Calculated properties

crystal & space group & functional & incompressibility [GPa] \\
\hline
orthorhombic NbTaHfC2 & Imm2 & HSE & 227 \\
tetragonal ordered K0.5Rb0.5Au & P4/mmm & GGA-PBEsol & 18 \\